Simulation summary

ZrSiO4 (I41/amd), F on O's site next to P on Si's site, charge 0, Cs symmetry by r2SCAN → mean distance from P to 3 O neighbours (for the defect's P) 1.582 Å, bond length F-Zr (the shortest at the defect) 2.077 Å, net spin moment 0 μB